Computed values

PBE gives Y4SbAsS3 [P-6m2] a formation energy referenced to the P-6m2 phases of Y4As2S3 and Y4Sb2S3 of 18.23 meV atom⁻¹.